Q: What does PET-OMat-S (machine-learned potential) give for Ba2Cu2In (Immm, No. 71) (remark: doubtful: it relaxed to a cell whose proportions differ from the given one's by over 8%; without LO-TO splitting)?
A: The top zone-centre optical mode is 117 cm⁻¹.

Q: What does DFT (PBEsol) give for Ba2MgS2I2 (I4/mmm, No. 139) (remark: without LO-TO splitting)?
A: The top zone-centre optical mode is 363 cm⁻¹.

Task: estimate the DFT (PBEsol) result for Lu3Y2GaN6 (P-6m2, No. 187) (remark: without LO-TO splitting).
Answer: top zone-centre optical mode 736 cm⁻¹

Q: What does DFT (PBEsol) give for Rh3Pd3Zn3InGa2 (Cmm2, No. 35) (remark: without LO-TO splitting)?
A: The top zone-centre optical mode is 238 cm⁻¹.

Task: estimate the hybrid DFT (HSE06) result for MoCu2 (R-3m, No. 166) (remark: without LO-TO splitting).
Answer: top zone-centre optical mode 209 cm⁻¹

Task: estimate the DFT (LDA) result for Ge2SSe3 (C2, No. 5) (remark: without LO-TO splitting).
Answer: top zone-centre optical mode 366 cm⁻¹

Task: estimate the DFT (r2SCAN) result for Ti3Co (Immm, No. 71) (under +3% shear between [100] and [001]) (remark: without LO-TO splitting).
Answer: top zone-centre optical mode 310 cm⁻¹

Q: What does hybrid DFT (HSE06) give for BaMnP (P4/nmm, No. 129) (remark: doubtful: it relaxed to a cell whose proportions differ from the given one's by over 8%; without LO-TO splitting)?
A: The top zone-centre optical mode is 259 cm⁻¹.

Q: What does HISS give for B2 CoHf (Pm-3m) (remark: not the ground state; without LO-TO splitting)?
A: The top zone-centre optical mode is 190 cm⁻¹.

Task: estimate the hybrid DFT (HSE06) result for Ta2NbWRu2 (Cmmm) (-3% uniaxial strain along [001]) (remark: without LO-TO splitting).
Answer: top zone-centre optical mode 252 cm⁻¹

Q: What does PET-MAD-S 1.6 (machine-learned potential) give for Ca4AsTe2Cl (I4/mmm) (remark: without LO-TO splitting)?
A: The top zone-centre optical mode is 215 cm⁻¹.

Task: estimate the DFT (PBEsol) result for K2ZnTe2 (Ibam) (remark: without LO-TO splitting).
Answer: top zone-centre optical mode 189 cm⁻¹

Task: estimate the DFT (PBEsol) result for Ta3Mo2Rh (P4/mmm, No. 123) (remark: without LO-TO splitting).
Answer: top zone-centre optical mode 250 cm⁻¹

Q: What does DFT (r2SCAN) give for Pt5Au (P4/mmm, No. 123) (under biaxial strain of +1.2% in the (001) plane) (remark: without LO-TO splitting)?
A: The top zone-centre optical mode is 183 cm⁻¹.

Q: What does HSEsol give for CsN3 (R-3m, No. 166) (remark: without LO-TO splitting)?
A: The top zone-centre optical mode is 2255 cm⁻¹.
Experiment gives CsN3 (I4/mcm) a highest zone-centre phonon of 2022 cm⁻¹ (azide antisymmetric stretch (nu3), infrared active).

Q: What does DFT (r2SCAN) give for L12 TiAl3 (remark: without LO-TO splitting)?
A: The top zone-centre optical mode is 360 cm⁻¹.